Computed values

At the PBEsol level, Ti2CoSe4 in C2/m shows a lattice parameter along the a axis of 12.90 Å, a b lattice parameter of 3.493 Å, a cell length c of 6.000 Å, a mass density of 6.484 g/cc, a mean nearest-neighbour distance of 2.438 Å and a β (conventional cell) of 116.9 deg. According to MS1, La_i^× in Ga2La6NO in Fm-3m (30-atom cell, from the pure elements) (remark: doubtful: it includes the strain energy of another functional's geometry) has a formation enthalpy of 2.81 eV. According to r2SCAN, Bi_i^× in Bi3O4Br in P4/mmm (32-atom cell, from the pure elements) has a formation enthalpy of 5.57 eV. At the r2SCAN+SOC level, Hf substituting for La (8-fold site) in La4CuO7 in C2/m (8.33% Hf) shows an average DOS within approximately ±0.4 eV of the Fermi level of 0.095 states/eV per atom. At the PET-MAD-S 1.6 (machine-learned potential) level, Nb3TiS8 in P-3m1 (remark: doubtful: it includes the strain energy of another functional's geometry) shows an enthalpy of formation of -1.28 eV atom⁻¹. According to PET-OMAD-S (machine-learned potential), the (101) surface of W6Ta in I4/mmm (9.4 Å film) has a surface energy of 4.05 J/m^2. According to r2SCAN, Ga_Se^× (next to 1 Ga and 3 In) in ordered In1.5Ga1.5Se4 in R-3m (28-atom cell) has an average nearest-neighbor outward relaxation at the defect site of -0.098 Å and a largest host-atom relaxation distance of 0.240 Å. At the MS0 level, V_Al^× (site 5 of 7) in Al7P5As2 in R3m (56-atom cell, from the pure elements) (remark: doubtful: it includes the strain energy of another functional's geometry) shows a formation enthalpy of 5.50 eV. At the r2SCAN level, AlInPSb in Cm shows a mass density of 4.497 g/cc, a mean nearest-neighbour distance of 2.534 Å, a lattice parameter along the a axis of 15.58 Å, a b lattice parameter of 4.252 Å, a cell length c of 7.364 Å and a β (conventional cell) of 116.9 deg. At the r2SCAN level, P_Al^× (site 2 of 2) in Al3Ga2InP6 in P-4m2 (24-atom cell, from the pure elements) shows a formation enthalpy of 3.47 eV. According to r2SCAN, As_Cu in NiAs-type CuSn (6.25% As) has a lattice parameter along the a axis of 4.193 Å, a cell length c of 5.010 Å, a ⟨dNN⟩ (dopant site, 8-fold coordination) of 2.792 Å and a ΔV/V (per-atom volumes) of 2.619 %. At the r2SCAN level, V_Mn^× (next to 3 Ge, 10 Mn and 2 Si) in ordered Mn5Ge1.5Si1.5 in P-62m (32-atom cell) shows an average nearest-neighbor outward relaxation at the defect site of -0.009 Å and a largest host-atom relaxation distance of 0.165 Å. According to PBEsol, the (100) surface of Zr3CP in Cmcm (5.2 Å film) has a work function φ of 3.46 eV. At the LDA level, Co8RhTi3 in P2/m shows a magnetic moment of 0.14 μB per atom. According to r2SCAN+SOC, V_Ir^× (next to 4 Ir and 8 Nb) in RhIr3Nb4 in Pmmm (32-atom cell, from the pure elements) (remark: doubtful: it includes the strain energy of another functional's geometry) has a formation enthalpy of 3.18 eV. At the PBEsol level, V_Te^× (site 1 of 4) in Sc5RbTe8 in C2/m (28-atom cell) (remark: doubtful: it relaxed to a cell whose proportions differ from the given one's by over 8%) shows a theoretical largest energy gap near the Fermi level of 0.438 eV and a theoretical energy gap between occupied and unoccupied states of 0.000 eV. According to HISS, the (001) surface of AuCo8 in I4/mmm (7.1 Å film) (remark: doubtful: the cells may be in different spin or electronic states, so their differences needn't come from the stated change) has a magnetic moment of 1.70 μB per atom. According to PBEsol, NiCs4O4 in C2/m has an enthalpy of formation of -1.11 eV atom⁻¹. According to HSE06, Se_N (next to 3 Be and 1 P) in Be2PN3 in Cmc21 (1 in 18) (remark: doubtful: two programs disagree under PBEsol) has a theoretical largest energy gap near the Fermi level of 1.911 eV and a total spin magnetic moment of the cell of 1 Bohr magnetons. According to LDA, Au_Si in 1T-SiTe2 (25% Au) has an average DOS within approximately ±0.4 eV of the Fermi level of 0.545 states/eV per atom. At the PBEsol level, the (100) surface of Ga4NAs2Sb in I-42m (13.8 Å film) shows a work function φ of 4.79 eV. According to PBEsol, a neutral C interstitial in LuFe4Al8 in I4/mmm (26-atom cell) has a largest host-atom relaxation distance of 0.428 Å. At the SCAN+rVV10 level, IrRuSrO6 in P312 (remark: doubtful) shows a largest single-site spin moment (m_max) of 1.643 Bohr magnetons. At the PBEsol level, GaNb4Sb2 in I4/mcm shows an average DOS within approximately ±0.4 eV of the Fermi level of 0.480 states/eV per atom, a G_Hill of 80.96 GPa, a modulus of elasticity (Hill average) of 202.8 GPa, an elastic tensor component C11 of 219.6 GPa, an elastic tensor component C12 of 93.52 GPa and an elastic tensor component C13 of 76.53 GPa.